AuNi<sub>3</sub> [#221] was studied in LDA (remark: doubtful: it includes the strain energy of another functional's geometry), where its heat of formation equals 0.15 eV per atom.
Within rev-vdW-DF2, PbTiCO [P3m1] is found to have a heat of formation of -0.58 eV per atom.
Zn<sub>2</sub>SeTe [#156] was studied in PBE, where its heat of formation equals -0.55 eV per atom.
Within PBE, Zn<sub>2</sub>CdMgS<sub>4</sub> [#38] (remark: doubtful: it includes the strain energy of another functional's geometry) is found to have a heat of formation of -0.84 eV per atom.
In2GaAlN4 [P3m1] was studied in LDA (remark: doubtful: it includes the strain energy of another functional's geometry), where its heat of formation equals -0.65 eV per atom.
Within PBE, AlScGd<sub>2</sub>O<sub>6</sub> [#123] is found to have a heat of formation of -3.14 eV per atom.
Within PET-OMat-S (machine-learned potential), Sn<sub>2</sub>Cu<sub>3</sub>Ag<sub>3</sub> [#6] is found to have a heat of formation of 0.04 eV per atom.
Ni<sub>2</sub>PtIrSi<sub>4</sub> [#6] was studied in LAK (remark: doubtful: it includes the strain energy of another functional's geometry), where its heat of formation equals -0.51 eV per atom.
Within PBEsol, InAl<sub>2</sub>N<sub>3</sub> [#164] is found to have a heat of formation of -0.72 eV per atom.
Within PBE, Sn<sub>2</sub>Pd<sub>3</sub>Ni<sub>3</sub> [#25] is found to have a heat of formation of -0.29 eV per atom.
As measured, SnI2 (C2/m) has a formation enthalpy of -143.5 kJ/mol (298 K). Within PET-MAD-S 1.6 (machine-learned potential), SnI<sub>2</sub> [#62] (remark: doubtful: it includes the strain energy of another functional's geometry) is found to have a heat of formation of -0.65 eV per atom.
Within SevenNet-0 (machine-learned potential), AuGd<sub>2</sub>As<sub>4</sub> [#115] is found to have a heat of formation of -0.89 eV per atom.
A two-dimensional structure of InSe was studied in r2SCAN, where its heat of formation equals -0.66 eV per atom.
PbSi<sub>3</sub>Ge<sub>4</sub> [#25] was studied in PET-OMAD-S (machine-learned potential), where its heat of formation equals 0.12 eV per atom.
HfSnO4 [P2/c] was studied in SevenNet-l3i5+D3(BJ) (machine-learned potential), where its heat of formation equals -2.62 eV per atom.
Within PBEsol, NbPbBa<sub>2</sub>O<sub>6</sub> [#123] is found to have a heat of formation of -2.50 eV per atom.